Simulation summary

compound, case, theory, remark, shortest bond from adsorbate Cl to surface Ta [Å]
"ClF3 adsorbed on bare θ-TaN(0001), ending in Ta", "coverage 1.12 per nm², reacted: split into Cl (on Ta) and 3 × F (on Ta), 3 Cl-F bonds opened", rev-vdW-DF2, "the surface is metastable, as it has a lower form", 2.50